* Pd14PtSe (space group Amm2): r2SCAN mean net atomic charge of Pd from Bader analysis 0.01 e, mean net atomic charge of Pt from Bader analysis -0.22 e, mean net atomic charge of Se from Bader analysis 0.06 e
* Al₄Pd₂La₃ (space group C2/m): r2SCAN mean net atomic charge of La from Bader analysis 1.26 e, mean net atomic charge of Pd from Bader analysis -2.19 e, mean net atomic charge of Al from Bader analysis 0.15 e
* USrKBr₆ (space group P3̄1c): r2SCAN+U mean net atomic charge of K from Bader analysis 0.87 e, mean net atomic charge of Sr from Bader analysis 1.60 e, mean net atomic charge of U from Bader analysis 2.03 e, mean net atomic charge of Br from Bader analysis -0.75 e
* Ba₆Se₃SCl₂ (space group C2/m): r2SCAN+rVV10 mean net atomic charge of Ba from Bader analysis 1.33 e, mean net atomic charge of Se from Bader analysis -1.52 e, mean net atomic charge of S from Bader analysis -1.57 e, mean net atomic charge of Cl from Bader analysis -0.93 e
* PaFr₃S₄ (space group Cmmm): r2SCAN+rVV10 mean net atomic charge of Fr from Bader analysis 0.80 e, mean net atomic charge of Pa from Bader analysis 2.34 e, mean net atomic charge of S from Bader analysis -1.19 e
* MgZn2-type Na₂Cs: r2SCAN mean net atomic charge of Cs from Bader analysis 0.50 e, mean net atomic charge of Na from Bader analysis -0.25 e
* K₂P₃ (space group Fmmm): r2SCAN+rVV10 mean net atomic charge of K from Bader analysis 0.79 e, mean net atomic charge of P from Bader analysis -0.53 e
* PtRhSi (space group F4̄3m): r2SCAN mean net atomic charge of Rh from Bader analysis -0.42 e, mean net atomic charge of Pt from Bader analysis -1.01 e, mean net atomic charge of Si from Bader analysis 1.43 e
* Ba5Pd2O9 (space group P321): r2SCAN mean net atomic charge of Ba from Bader analysis 1.55 e, mean net atomic charge of Pd from Bader analysis 1.35 e, mean net atomic charge of O from Bader analysis -1.16 e
* WMgSr₂N₄ (space group Pmmn): r2SCAN mean net atomic charge of Sr from Bader analysis 1.51 e, mean net atomic charge of Mg from Bader analysis 1.69 e, mean net atomic charge of W from Bader analysis 2.33 e, mean net atomic charge of N from Bader analysis -1.76 e
* Sc₈C₃NSe₃ (space group R3̄m): r2SCAN mean net atomic charge of Sc from Bader analysis 1.65 e, mean net atomic charge of C from Bader analysis -2.34 e, mean net atomic charge of N from Bader analysis -1.93 e, mean net atomic charge of Se from Bader analysis -1.43 e
* Cs2KRhF6 (space group Fm-3m): r2SCAN mean net atomic charge of Cs from Bader analysis 0.92 e, mean net atomic charge of K from Bader analysis 0.89 e, mean net atomic charge of Rh from Bader analysis 1.65 e, mean net atomic charge of F from Bader analysis -0.73 e
* Sc2InGe2 (space group P4/mbm): r2SCAN mean net atomic charge of Sc from Bader analysis 1.48 e, mean net atomic charge of In from Bader analysis -0.26 e, mean net atomic charge of Ge from Bader analysis -1.35 e
* double perovskite YBa₂SbO₆: r2SCAN mean net atomic charge of Ba from Bader analysis 1.58 e, mean net atomic charge of Y from Bader analysis 2.22 e, mean net atomic charge of Sb from Bader analysis 3.05 e, mean net atomic charge of O from Bader analysis -1.41 e
* Ag5Au2Al (space group Pbam): r2SCAN mean net atomic charge of Ag from Bader analysis 0.02 e, mean net atomic charge of Au from Bader analysis -0.79 e, mean net atomic charge of Al from Bader analysis 1.48 e
* UK₄S₅ (space group I4): r2SCAN+rVV10 mean net atomic charge of K from Bader analysis 0.81 e, mean net atomic charge of U from Bader analysis 2.19 e, mean net atomic charge of S from Bader analysis -1.08 e